Relaxed structures from a DFT study of interstitial O near the interface of amorphous Al2O3 on amorphous SiO2

They can include metastable forms and reference structures, such as a clean host or a free molecule. Learned potentials proposed many of the starting structures, and made any amorphous part.

A periodic cell (Al52O149Si35, charge -2), relaxed in r2SCAN:
236
Lattice="11 0 0 0 11 0 0 0 24.3453" pbc="T T T"
Si 7.264 7.463 0.129
Al 2.466 8.818 0.061
Al 5.418 0.961 0.191
Al 2.619 2.9 0.175
O 1.105 2.022 0.346
O 4.295 8.757 0.291
Si 8.971 5.216 0.428
O 3.17 6.112 0.388
O 4.203 2.171 0.55
O 2.481 10.473 0.601
Al 6.043 4.97 0.671
Al 0.967 0.301 0.796
Al 10.614 2.893 0.869
O 7.714 4.433 1.142
O 6.245 6.668 1.076
O 8.229 8.44 1.088
O 9.538 1.61 1.172
Al 9.962 7.822 1.203
O 2.067 8.091 1.642
O 9.631 6.115 1.658
O 5.277 0.167 1.787
O 2.72 3.631 1.814
Al 4.418 9.628 1.923
Al 2.598 6.436 2
O 5.501 4.17 2.12
Al 4.282 2.966 2.213
O 0.029 3.631 2.422
Al 8.557 1.344 2.535
O 10.678 8.588 2.548
O 0.749 10.938 2.546
Al 7.516 9.166 2.641
O 5.79 8.636 2.692
O 7.596 10.889 2.783
Al 1.443 9.267 2.861
Al 10.414 5.221 3.001
O 1.352 5.623 2.978
O 7.141 2.321 3.13
Al 7.15 4.189 3.062
Al 1.638 3.76 3.218
O 3.246 9.816 3.241
Al 5.985 0.898 3.324
O 3.796 6.647 3.38
O 4.495 2.023 3.683
O 8.829 4.449 3.668
Al 5.543 7.086 3.651
O 8.42 8.296 3.836
Al 0.38 0.948 3.945
O 9.657 1.41 3.92
O 1.711 2.082 3.968
O 6.424 5.565 4.097
Al 10.314 8.049 4.256
O 10.252 6.307 4.36
O 2.894 4.142 4.463
O 1.104 8.589 4.475
O 5.561 10.804 4.679
Al 3.034 5.841 4.843
Al 3.903 10.22 4.834
Al 3.208 2.364 5.022
Al 9.129 5.215 5.322
O 6.068 7.791 5.276
Al 9.375 2.369 5.377
O 10.842 3.296 5.439
O 0.276 10.949 5.436
Al 7.925 8.259 5.544
O 3.025 0.526 5.658
O 3.592 8.72 5.73
O 7.964 10.043 5.923
O 8.292 3.625 6.009
O 4.366 5.947 5.987
Al 1.883 8.335 5.994
O 9.851 8.532 5.957
Al 6.277 6 6.051
O 8.095 6.503 6.089
O 1.879 6.581 6.126
Al 6.476 10.9 6.246
Al 9.685 10.381 6.354
Al 1.581 0.164 6.599
O 9.441 1.201 6.68
O 6.481 1.532 6.665
O 3.434 3 6.72
O 10.221 5.412 6.765
O 5.963 4.401 6.903
Al 4.854 8.099 6.92
Al 7.036 3.059 7.113
Al 10.88 3.851 7.065
O 5.683 9.681 7.176
Al 4.251 4.603 7.31
O 1.605 9.518 7.347
O 1.187 1.446 7.724
O 1.42 4.208 7.739
Al 9.534 6.723 7.714
O 6.061 6.94 7.661
Al 1.656 5.933 7.805
O 9.993 10.431 8.143
Al 10.394 1.245 8.303
Al 2.43 2.816 8.274
O 9.981 3.043 8.382
O 3.34 5.87 8.372
O 8.551 8.061 8.448
O 0.272 6.909 8.466
O 3.916 8.74 8.504
O 8.462 5.622 8.728
O 7.225 3.23 8.939
O 4.128 3.638 8.997
Al 2.366 9.349 8.986
Al 5.558 9.605 8.952
Al 7.208 6.977 9.095
Al 8.765 9.645 9.154
O 7.206 10.469 9.194
Al 8.828 4.009 9.336
O 4.92 0.146 9.646
Al 5.718 3.664 9.816
O 6.058 8.174 9.928
O 1.822 2.708 9.959
O 2.315 10.823 9.959
Al 3.588 5.35 10.138
O 10.718 0.984 10.159
O 1.622 5.439 10.249
Al 0.559 6.867 10.219
O 5.505 5.329 10.335
O 1.797 8.182 10.287
Al 6.554 0.651 10.421
Al 1.46 1.203 10.789
O 9.338 9.846 10.779
O 8.165 1.233 10.905
O 9.686 4.119 10.864
O 7.622 6.71 10.991
O 5.774 2.405 11.084
O 10.206 7.246 11.149
Al 3.918 10.802 11.06
Si 9.505 0.382 11.16
O 3.895 6.84 11.183
Al 1.404 3.933 11.294
Al 5.771 7.015 11.28
Si 2.816 7.968 11.616
O 3.222 4.127 11.691
O 3.556 9.32 11.891
O 5.71 10.895 11.872
O 2.992 0.971 12.032
Si 8.87 7.05 11.997
O 0.822 2.315 12.193
O 7.481 3.942 12.187
Si 9.058 4.275 12.349
Si 6.325 2.929 12.566
O 10.03 0.591 12.687
O 0.808 4.885 12.677
O 1.873 7.358 12.769
O 5.906 7.639 12.928
O 9.105 5.753 12.964
O 8.458 8.229 13.043
Si 10.643 1.972 13.287
O 5.222 3.836 13.338
Si 3.617 4.009 13.275
Si 5.992 0.203 13.434
O 9.611 3.185 13.388
O 6.753 1.653 13.473
Si 1.563 5.962 13.569
Si 3.147 1.087 13.657
Si 7.027 8.373 13.807
O 3.021 2.666 13.999
O 3.004 5.301 14.047
O 4.556 0.463 14.137
O 6.783 9.982 14.089
O 2.032 0.197 14.412
O 0.024 1.702 14.835
O 0.651 6.409 14.811
O 7.126 7.761 15.315
Si 0.987 0.639 15.565
O 0.206 10.385 16.179
Si 0.013 6.525 16.26
O 9.84 5.437 16.528
O 10.373 7.992 16.521
O 1.798 1.334 16.758
Si 6.925 7.858 16.902
O 1.19 6.282 17.333
O 5.462 7.27 17.284
Si 10.719 9.35 17.318
O 7.131 9.437 17.375
O 7.862 6.763 17.647
O 8.235 1.2 17.673
O 1.746 3.729 17.689
Si 8.9 5.55 17.849
O 3.255 8.271 17.934
O 8.256 4.043 18.042
Si 1.897 2.188 18.102
O 9.487 9.966 18.143
Si 8.014 10.602 18.148
Si 1.908 5.216 18.29
O 3.473 5.646 18.295
Si 4.275 7.069 18.331
O 0.792 9.027 18.466
Si 8.087 2.54 18.658
O 3.345 1.944 18.793
Si 2.283 8.957 19.02
O 9.819 6.094 19.079
O 0.799 1.657 19.194
O 6.592 2.317 19.271
O 2.77 10.451 19.285
O 7.34 10.795 19.619
O 1.164 5.184 19.738
Si 3.406 0.774 19.918
O 9.126 2.44 19.919
O 4.768 7.213 19.88
Si 6.416 1 20.224
O 4.91 0.475 20.289
Si 10.75 5.722 20.36
O 2.394 8.051 20.357
Si 0.871 1.411 20.818
O 9.761 4.711 21.145
Si 3.735 7.511 21.118
O 2.453 1.217 21.169
Si 9.682 3.131 21.299
O 0.003 0.174 21.351
O 0.225 2.691 21.543
O 0.152 6.795 21.46
O 6.759 1.421 21.707
O 3.489 6.229 22.043
O 4.389 8.711 21.976
O 10.102 8.961 22.138
O 8.768 2.724 22.554
Si 0.207 7.88 22.649
Si 10.186 10.498 22.601
O 8.704 0.111 22.768
Si 7.821 1.455 22.916
O 1.712 8.412 22.921
O 2.674 4.012 23.233
Si 5.165 9.192 23.285
O 5.258 10.763 23.32
Si 3.618 5.308 23.387
O 6.584 8.409 23.377
O 5.168 4.848 23.561
O 8.234 6.323 23.802
O 10.91 10.534 24.024
O 10.726 7.396 24.098
O 10.098 4.247 24.245
O 6.991 1.644 24.273

A periodic cell (Al52O149Si35, net moment 2 μB), relaxed in r2SCAN:
236
Lattice="11 0 0 0 11 0 0 0 24.3453" pbc="T T T"
Al 5.362 0.879 0.129
Al 2.494 2.76 0.125
Al 2.37 8.345 0.065
O 2.837 6.179 0.158
Si 7.174 7.287 0.248
O 4.199 8.539 0.372
O 1.047 1.815 0.452
O 4.051 2.006 0.522
Al 6.011 4.645 0.543
Si 8.937 5.026 0.462
O 2.447 10.156 0.683
Al 0.94 0.066 0.84
Al 10.518 2.68 0.91
O 6.082 6.39 1.106
O 7.668 4.247 1.18
O 9.43 1.438 1.281
Al 9.878 7.631 1.284
O 8.114 8.159 1.295
O 5.181 0.035 1.72
O 2.598 3.575 1.743
O 9.621 5.892 1.709
O 1.776 7.825 1.679
Al 3.93 9.785 1.712
Al 2.361 6.157 1.865
O 5.417 3.958 2.033
Al 4.141 2.82 2.185
O 10.911 3.499 2.447
O 0.636 10.662 2.57
Al 8.48 1.182 2.658
O 10.499 8.355 2.706
Al 5.417 6.678 2.783
O 5.762 8.374 2.806
Al 7.404 8.967 2.866
O 7.524 10.713 2.871
Al 7.08 3.991 3.007
O 3.711 6.298 3.028
Al 1.261 8.967 2.987
O 7.027 2.156 3.074
Al 1.517 3.509 3.2
Al 10.224 4.996 3.151
O 1.357 5.403 3.164
O 3.065 9.583 3.246
Al 5.894 0.71 3.272
O 4.371 1.777 3.587
O 8.671 4.276 3.795
O 6.262 5.528 3.844
Al 0.244 0.668 3.949
O 9.601 1.331 4.037
O 1.516 1.867 3.988
O 8.316 8.232 4.162
O 2.912 3.779 4.329
Al 10.142 7.857 4.428
Al 2.891 5.523 4.467
O 10.188 6.107 4.501
O 5.458 10.524 4.545
O 0.938 8.378 4.658
Al 3.804 9.983 4.8
Al 3.135 2.087 4.937
Al 9.455 2.297 5.521
Al 9.079 5.06 5.529
O 0.156 10.752 5.489
O 2.954 0.372 5.56
O 10.768 3.477 5.592
Al 6.126 5.864 5.644
O 4.226 5.488 5.708
O 3.425 8.623 5.841
O 7.844 6.229 5.899
O 2.152 6.288 5.901
Al 7.778 8.021 5.906
O 6.58 1.467 6.013
Al 6.412 10.789 6.035
O 8.406 3.495 6.25
Al 1.744 8.147 6.215
O 9.782 8.296 6.238
O 7.874 9.84 6.187
O 5.961 7.586 6.254
Al 9.59 10.249 6.53
Al 1.535 0.095 6.555
O 6.028 4.285 6.565
O 9.463 1.08 6.79
O 3.413 2.741 6.778
Al 6.966 2.835 6.94
Al 4.364 4.229 7.04
O 9.963 5.531 7.107
O 5.388 9.944 7.118
Al 4.559 8.273 7.183
Al 10.802 4.03 7.266
O 1.66 9.649 7.478
O 0.942 7.349 7.638
O 1.109 1.383 7.673
O 1.503 4.308 7.668
Al 10.181 7.182 7.721
Al 2.063 6.008 7.854
O 3.745 6.754 7.947
Al 2.19 2.728 8.155
O 9.805 10.263 8.319
Al 10.385 1.101 8.375
O 10.137 2.946 8.535
O 8.614 7.796 8.524
O 6.656 2.702 8.659
O 4.468 4.394 8.814
O 3.976 9.109 8.812
Al 5.453 10.142 8.85
O 7.162 10.927 8.984
Al 2.321 9.578 9.134
Al 8.356 9.504 9.262
O 8.036 4.735 9.438
O 4.851 0.705 9.475
O 10.442 6.438 9.521
Al 6.226 4.279 9.557
Al 4.131 6.082 9.587
O 2.239 5.744 9.691
Al 8.652 6.383 9.678
O 6.506 8.883 9.719
O 1.864 2.876 9.919
Al 9.096 3.385 9.883
O 5.942 6.047 9.949
O 2.313 0.092 10.02
Al 6.47 1.478 10.047
O 10.753 0.951 10.221
O 8.356 1.793 10.435
O 1.885 8.331 10.412
Al 0.62 7.021 10.709
O 8.822 10.148 10.837
Al 1.473 1.409 10.947
Al 1.941 4.419 10.864
Al 4.015 0.234 10.973
O 6.061 3.157 11.017
O 4.214 7.243 10.986
Al 6.168 7.557 11.005
Si 9.368 0.614 11.093
O 9.967 4.089 11.21
O 8.092 7.135 11.173
O 5.86 0.512 11.606
Si 3.129 8.297 11.587
O 10.584 7.964 11.739
O 3.828 9.689 11.726
O 3.363 4.171 11.77
O 3.088 1.295 12.026
O 1.167 5.726 11.97
O 0.796 2.147 12.413
Si 9.229 7.449 12.386
O 7.717 4.384 12.543
O 9.532 0.956 12.648
Si 6.447 3.434 12.609
O 6.12 8.148 12.63
Si 9.323 4.479 12.651
O 2.412 7.769 12.937
O 9.531 6.007 13.073
Si 6.126 0.608 13.218
Si 3.684 4.158 13.339
Si 10.549 1.984 13.412
O 6.841 2.061 13.371
O 5.299 4.223 13.427
Si 1.757 6.365 13.419
O 8.61 8.446 13.464
Si 3.246 1.289 13.66
O 9.895 3.435 13.734
Si 7.045 8.766 13.771
O 6.949 10.393 13.851
O 4.7 0.672 13.974
O 2.913 5.411 14.018
O 3.17 2.835 14.131
O 2.186 0.344 14.414
O 0.635 6.584 14.542
O 10.838 1.341 14.858
O 6.7 8.084 15.19
Si 1.057 0.56 15.554
Si 0.017 6.553 16.04
O 0.584 10.168 16.181
O 9.872 5.432 16.325
O 10.341 7.976 16.416
O 1.677 1.426 16.739
Si 6.823 7.952 16.782
O 1.243 6.27 17.039
O 7.828 6.765 17.243
O 5.427 7.349 17.323
Si 10.769 9.288 17.256
O 7.152 9.477 17.306
O 8.174 1.257 17.528
Si 8.851 5.572 17.598
O 1.657 3.771 17.709
O 8.193 4.074 17.853
O 9.541 10.092 17.912
O 3.192 8.323 17.984
Si 8.04 10.662 18.012
Si 1.805 2.23 18.101
Si 1.858 5.297 18.157
O 3.429 5.691 18.221
Si 4.219 7.112 18.321
Si 8.015 2.584 18.513
O 0.669 8.859 18.525
O 3.263 1.953 18.753
O 9.673 6.144 18.889
Si 2.172 8.952 19.062
O 0.726 1.699 19.215
O 6.541 2.328 19.184
O 2.557 10.482 19.312
O 7.372 10.827 19.495
O 1.077 5.434 19.579
O 9.065 2.481 19.768
Si 3.325 0.779 19.868
O 4.706 7.188 19.879
O 4.851 0.407 20.102
Si 6.359 0.966 20.075
Si 10.618 5.833 20.18
O 2.334 8.07 20.409
Si 0.815 1.399 20.824
O 9.753 4.728 20.972
Si 3.647 7.415 21.089
O 2.423 1.282 21.153
Si 9.564 3.167 21.161
O 10.895 6.896 21.339
O 0.069 0.081 21.375
O 6.635 1.273 21.609
O 0.03 2.596 21.576
O 3.334 6.059 21.898
O 4.305 8.481 22.103
O 9.877 8.996 22.202
O 8.483 2.912 22.344
Si 10.961 7.855 22.629
Si 10.144 10.527 22.607
O 8.763 0.343 22.765
Si 7.7 1.553 22.772
O 1.485 8.3 22.952
O 2.487 3.903 23.217
Si 3.413 5.213 23.271
Si 5.08 9.013 23.379
O 5.173 10.585 23.372
O 6.512 8.252 23.524
O 4.949 4.766 23.573
O 8.074 6.106 23.904
O 10.857 10.45 24.04
O 6.826 1.742 24.122
O 10.459 7.29 24.067
O 10.023 4.026 24.254

A periodic cell (Al52O149Si35, charge -1, net moment 1 μB), relaxed in r2SCAN:
236
Lattice="11 0 0 0 11 0 0 0 24.3453" pbc="T T T"
Al 2.508 8.688 0.075
Al 5.437 0.962 0.187
Al 2.652 2.935 0.18
Si 7.281 7.432 0.156
O 3.124 6.157 0.349
O 4.326 8.67 0.277
O 1.183 1.998 0.399
Si 9.008 5.179 0.437
O 4.213 2.173 0.55
Al 6.084 4.944 0.675
O 2.624 10.364 0.711
Al 1.118 0.267 0.82
Al 10.661 2.858 0.881
O 6.287 6.636 1.145
O 8.248 8.42 1.097
O 9.552 1.608 1.175
O 7.75 4.396 1.155
Al 9.977 7.796 1.21
O 9.665 6.084 1.669
O 2.062 8.044 1.677
O 5.263 0.186 1.79
O 2.76 3.674 1.826
Al 4.303 9.696 1.847
Al 2.61 6.39 2.002
O 5.535 4.143 2.122
Al 4.306 2.955 2.22
O 0.071 3.619 2.431
Al 8.574 1.328 2.531
O 0.791 10.914 2.549
O 10.682 8.572 2.559
Al 7.496 9.162 2.625
O 5.766 8.665 2.666
O 7.599 10.882 2.774
Al 1.446 9.231 2.881
Al 10.435 5.193 3.018
Al 7.178 4.161 3.053
O 1.39 5.608 3.051
O 7.164 2.301 3.155
Al 1.669 3.741 3.24
Al 5.999 0.881 3.308
O 3.233 9.798 3.269
O 3.826 6.61 3.356
Al 5.57 7.078 3.554
O 4.509 2.014 3.693
O 8.851 4.411 3.68
O 8.415 8.298 3.83
Al 0.402 0.92 3.944
O 9.679 1.379 3.92
O 1.728 2.063 3.987
O 6.443 5.554 4.084
Al 10.309 8.03 4.256
O 10.246 6.291 4.367
O 2.927 4.118 4.492
O 1.09 8.572 4.497
O 5.571 10.802 4.675
Al 3.029 5.832 4.814
Al 3.913 10.212 4.83
Al 3.232 2.348 5.037
O 6.071 7.773 5.248
Al 9.138 5.189 5.323
Al 9.378 2.358 5.359
O 10.835 3.303 5.431
O 0.291 10.922 5.448
Al 7.926 8.241 5.529
O 3.048 0.515 5.679
O 3.591 8.715 5.745
O 7.963 10.02 5.936
O 8.285 3.602 6.015
O 4.363 5.979 5.985
Al 6.281 5.953 5.982
Al 1.886 8.317 6.001
O 9.841 8.495 5.979
O 8.091 6.483 6.085
O 1.877 6.566 6.117
Al 6.479 10.892 6.22
Al 9.688 10.367 6.351
Al 1.599 0.153 6.605
O 9.45 1.186 6.668
O 6.478 1.492 6.74
O 3.443 2.988 6.746
O 10.216 5.402 6.775
Al 4.912 8.041 6.797
O 5.943 4.383 6.871
Al 7.02 3.046 7.109
Al 10.879 3.84 7.06
O 5.654 9.668 7.14
Al 4.237 4.616 7.304
O 1.643 9.503 7.371
O 6.058 6.917 7.645
O 1.186 1.433 7.726
O 1.418 4.202 7.735
Al 9.532 6.747 7.673
Al 1.639 5.928 7.789
O 9.981 10.418 8.146
Al 10.394 1.236 8.294
Al 2.417 2.808 8.274
O 9.979 3.029 8.374
O 3.324 5.891 8.37
O 0.265 6.927 8.446
O 8.511 8.056 8.438
O 3.947 8.745 8.576
O 8.468 5.621 8.728
O 7.211 3.248 8.933
Al 5.521 9.69 8.892
O 4.118 3.68 9.019
Al 7.202 6.918 9.036
Al 2.337 9.345 9.026
Al 8.767 9.627 9.16
Al 8.828 3.996 9.316
O 7.167 10.384 9.257
O 4.901 0.195 9.634
Al 5.715 3.669 9.821
O 5.882 8.144 9.885
O 1.816 2.708 9.96
O 2.303 10.826 9.967
Al 3.548 5.321 10.125
O 10.714 0.983 10.155
O 1.593 5.43 10.229
Al 0.537 6.857 10.198
O 5.521 5.342 10.345
O 1.781 8.167 10.292
Al 6.532 0.663 10.433
Al 1.445 1.212 10.801
O 8.153 1.244 10.843
O 9.673 4.128 10.847
O 9.329 9.858 10.784
O 7.558 6.9 10.914
Si 9.491 0.401 11.149
O 5.753 2.408 11.083
O 10.171 7.278 11.096
Al 3.902 10.816 11.062
O 3.858 6.809 11.194
Al 1.372 3.937 11.294
Al 5.705 6.946 11.321
Si 2.795 7.96 11.627
O 3.196 4.133 11.687
O 3.567 9.304 11.854
O 5.686 10.899 11.868
O 2.96 0.966 12.039
Si 8.843 7.133 11.956
O 0.794 2.334 12.193
O 7.458 3.944 12.156
Si 9.033 4.298 12.323
Si 6.301 2.939 12.566
O 9.975 0.637 12.681
O 0.768 4.92 12.651
O 1.848 7.379 12.782
O 9.009 5.803 12.877
O 5.9 7.616 12.93
O 8.431 8.286 13.014
Si 10.61 2.005 13.293
O 5.201 3.859 13.324
Si 3.591 4.022 13.274
Si 5.96 0.211 13.437
O 9.597 3.24 13.386
O 6.731 1.657 13.461
Si 1.524 5.975 13.573
Si 3.113 1.098 13.668
Si 7.009 8.378 13.814
O 3 2.68 13.994
O 2.967 5.311 14.038
O 4.526 0.475 14.132
O 6.733 9.979 14.088
O 1.996 0.219 14.421
O 10.99 1.722 14.835
O 0.597 6.416 14.798
O 7.148 7.755 15.302
Si 0.95 0.661 15.579
O 0.173 10.4 16.179
Si 10.986 6.538 16.265
O 9.819 5.444 16.531
O 10.351 8.006 16.523
O 1.758 1.358 16.768
Si 6.93 7.867 16.894
O 5.453 7.303 17.242
O 1.185 6.302 17.31
O 7.146 9.448 17.344
Si 10.71 9.36 17.326
O 8.227 1.21 17.688
O 1.762 3.757 17.674
O 7.844 6.765 17.651
Si 8.885 5.553 17.859
O 3.268 8.325 17.934
Si 1.897 2.22 18.107
O 8.244 4.048 18.061
Si 8.012 10.607 18.147
O 9.486 9.975 18.162
Si 1.913 5.247 18.272
O 3.473 5.687 18.264
Si 4.278 7.107 18.306
O 0.797 9.033 18.457
Si 8.087 2.544 18.683
O 3.351 1.955 18.774
Si 2.285 8.986 19.026
O 9.815 6.107 19.074
O 0.803 1.728 19.218
O 6.606 2.314 19.325
O 2.737 10.486 19.317
O 7.32 10.77 19.609
O 1.175 5.218 19.723
Si 3.407 0.807 19.924
O 9.141 2.449 19.93
O 4.789 7.228 19.851
Si 6.422 0.975 20.245
O 4.903 0.489 20.305
Si 10.76 5.747 20.348
O 2.413 8.065 20.352
Si 0.884 1.439 20.833
O 9.796 4.726 21.144
Si 3.763 7.52 21.093
O 2.474 1.29 21.175
O 0.08 0.143 21.33
Si 9.669 3.153 21.313
O 0.146 6.833 21.441
O 0.184 2.657 21.616
O 6.793 1.313 21.741
O 3.518 6.235 22.019
O 4.427 8.708 21.959
O 10.111 8.989 22.198
O 8.687 2.817 22.54
Si 10.283 10.529 22.622
Si 0.213 7.885 22.658
O 8.841 0.21 22.842
Si 7.854 1.481 22.938
O 1.726 8.399 22.928
O 2.688 4.03 23.229
Si 5.19 9.151 23.288
Si 3.624 5.332 23.371
O 6.604 8.357 23.387
O 5.276 10.721 23.366
O 5.17 4.88 23.59
O 8.242 6.282 23.83
O 0.079 10.548 24.012
O 10.742 7.374 24.104
O 7.005 1.653 24.288
O 10.143 4.215 24.259

A periodic cell (Al52O149Si35, charge -2), relaxed in r2SCAN:
236
Lattice="11 0 0 0 11 0 0 0 24.3453" pbc="T T T"
Al 2.395 8.446 0.068
Al 5.352 0.983 0.164
Al 2.499 2.904 0.175
O 2.881 6.322 0.223
Si 7.128 7.399 0.266
O 1.045 1.939 0.379
Si 8.882 5.125 0.422
O 4.209 8.671 0.361
O 4.07 2.142 0.527
Al 5.978 4.8 0.612
O 2.451 10.293 0.628
Al 0.94 0.202 0.797
Al 10.501 2.78 0.865
O 7.63 4.328 1.138
O 9.398 1.525 1.174
O 6.06 6.529 1.186
Al 9.845 7.748 1.265
O 8.088 8.301 1.256
O 9.547 6.019 1.637
O 1.877 8.011 1.705
Al 3.907 9.937 1.686
O 5.154 0.184 1.769
O 2.632 3.678 1.792
Al 2.378 6.323 1.957
O 5.418 4.079 2.088
Al 4.157 2.921 2.223
O 10.909 3.521 2.401
O 0.643 10.85 2.527
Al 8.495 1.26 2.591
O 10.535 8.506 2.628
O 7.49 10.824 2.816
O 1.157 5.526 2.9
Al 5.411 6.789 2.94
O 5.752 8.496 2.87
Al 7.396 9.083 2.86
Al 1.272 9.174 2.929
Al 7.119 4.104 3.03
Al 10.297 5.123 3.005
O 7.067 2.26 3.116
Al 1.501 3.689 3.22
O 3.668 6.444 3.208
O 3.079 9.844 3.223
Al 5.914 0.851 3.33
O 4.402 1.974 3.672
O 8.747 4.388 3.666
O 1.636 2.009 3.917
O 6.351 5.609 3.903
Al 0.319 0.866 3.951
O 9.608 1.369 3.955
O 8.371 8.306 4.061
O 10.201 6.221 4.355
Al 10.208 7.951 4.364
O 2.738 4.088 4.452
O 1.004 8.52 4.549
O 5.53 10.801 4.736
Al 3.835 10.279 4.755
Al 3.02 5.767 4.851
Al 3.129 2.338 5.057
Al 9.377 2.355 5.422
O 10.793 3.375 5.411
Al 9.182 5.131 5.404
O 0.214 10.895 5.459
O 2.948 0.526 5.612
O 3.575 8.796 5.68
O 4.418 5.731 5.836
Al 6.24 5.915 5.75
Al 7.909 8.182 5.809
O 8.297 3.613 6.001
O 8.014 6.347 5.994
O 6.111 7.717 6.037
Al 1.873 8.334 6.044
O 7.986 10.025 6.012
O 1.998 6.589 6.179
O 9.844 8.311 6.152
Al 6.517 10.985 6.291
Al 9.678 10.425 6.453
Al 1.524 0.21 6.648
O 6.49 1.634 6.649
O 9.368 1.221 6.728
O 3.567 2.986 6.695
O 10.297 5.435 6.808
Al 4.787 8.465 6.915
O 6.095 4.571 6.975
Al 0.003 3.839 7.093
Al 7.089 3.14 7.165
Al 4.354 4.541 7.297
O 1.668 9.553 7.368
O 5.785 9.848 7.371
O 1.299 1.616 7.567
Al 9.828 6.937 7.647
O 1.57 4.236 7.697
Al 1.854 5.93 7.943
O 10.069 10.429 8.155
Al 2.489 2.763 8.266
O 10.019 3.122 8.399
O 3.59 5.864 8.352
O 8.718 8.22 8.439
O 0.482 7.03 8.452
O 3.967 8.746 8.504
Al 9.87 1.271 8.57
O 8.765 5.803 8.794
O 7.351 3.442 8.93
O 4.296 3.609 9.008
Al 2.439 9.459 9.013
Al 5.64 9.415 9.119
Al 8.819 9.873 9.31
O 8.301 0.853 9.436
Al 8.956 4.148 9.358
Al 7.752 7.113 9.378
O 6.056 7.589 9.445
O 5.185 0.149 9.598
O 2.619 10.984 9.823
Al 5.862 3.621 9.87
O 7.168 9.755 9.93
O 1.949 2.704 9.97
O 10.883 0.997 10.061
Al 3.736 5.297 10.147
O 1.749 5.475 10.078
Al 0.704 6.936 10.227
O 1.909 8.273 10.306
Al 6.801 0.504 10.353
O 5.595 5.187 10.569
O 9.617 9.754 10.848
Al 1.592 1.144 10.866
O 9.654 4.188 10.957
Al 4.117 10.963 10.995
O 6.205 2.406 11.111
O 7.787 6.84 11.114
O 3.982 6.857 11.111
Al 1.49 3.946 11.237
Al 5.854 6.892 11.194
O 10.354 7.265 11.184
Si 10.436 0.007 11.338
Si 2.995 8.065 11.576
O 3.285 4.157 11.676
O 3.871 9.366 11.653
O 5.894 0.042 11.902
O 0.902 10.805 11.936
O 3.246 1.095 12.041
Si 9.064 7.173 12.114
O 0.866 2.456 12.175
O 9.622 0.999 12.383
O 7.59 4.104 12.508
Si 9.176 4.403 12.492
O 0.939 5.118 12.486
Si 6.496 2.974 12.65
O 2.118 7.518 12.816
O 6.001 7.734 12.759
O 9.275 5.894 13.081
O 8.57 8.343 13.119
Si 10.617 2.036 13.156
O 5.256 3.764 13.327
Si 3.666 4.016 13.262
Si 6.14 0.3 13.468
O 9.842 3.391 13.538
Si 1.696 6.081 13.497
O 6.959 1.712 13.561
Si 3.287 1.15 13.672
Si 7.059 8.433 13.74
O 3.032 2.72 14.026
O 3.082 5.338 14.013
O 6.838 10.016 14.116
O 4.721 0.603 14.18
O 2.263 0.224 14.501
O 10.965 1.416 14.611
O 0.724 6.46 14.731
O 7.025 7.718 15.21
Si 1.02 0.573 15.452
Si 0.014 6.527 16.149
O 0.385 10.244 16.098
O 9.859 5.413 16.427
O 10.307 7.962 16.436
O 1.542 1.438 16.703
Si 6.888 7.845 16.795
Si 10.72 9.31 17.218
O 1.169 6.33 17.261
O 5.424 7.322 17.264
O 7.138 9.419 17.251
O 7.818 6.723 17.507
O 8.171 1.214 17.559
O 1.702 3.799 17.677
Si 8.88 5.536 17.719
O 8.225 4.035 17.941
Si 1.785 2.243 18.038
O 3.227 8.359 17.951
O 9.494 10.033 17.971
Si 7.997 10.604 18.004
Si 1.871 5.289 18.248
O 3.435 5.721 18.284
Si 4.24 7.14 18.308
O 0.697 8.932 18.446
Si 8.037 2.535 18.556
O 3.256 1.931 18.662
O 9.761 6.101 18.972
Si 2.183 8.978 19.01
O 0.725 1.768 19.197
O 6.553 2.304 19.21
O 2.558 10.5 19.304
O 7.3 10.766 19.476
O 1.126 5.292 19.702
Si 3.318 0.809 19.826
O 9.077 2.429 19.82
O 4.729 7.271 19.869
O 4.83 0.435 20.111
Si 6.351 0.941 20.09
Si 10.673 5.77 20.27
O 2.33 8.085 20.357
Si 0.828 1.452 20.797
O 9.723 4.715 21.036
O 2.436 1.343 21.107
Si 3.665 7.512 21.08
Si 9.569 3.148 21.203
O 0.075 0.129 21.316
O 10.971 6.844 21.409
O 6.653 1.244 21.617
O 0.06 2.629 21.592
O 3.376 6.185 21.941
O 4.303 8.632 22.055
O 9.962 9.018 22.122
O 8.5 2.872 22.379
Si 0.021 7.892 22.63
Si 10.179 10.549 22.558
O 8.76 0.294 22.726
Si 7.713 1.515 22.794
O 1.543 8.353 22.934
O 2.49 4.053 23.266
Si 3.426 5.354 23.33
Si 5.064 9.133 23.36
O 5.146 10.704 23.388
O 6.476 8.341 23.506
O 4.961 4.896 23.607
O 8.008 6.221 23.885
O 10.899 10.519 23.983
O 6.86 1.73 24.14
O 10.485 7.404 24.07
O 9.981 4.137 24.216
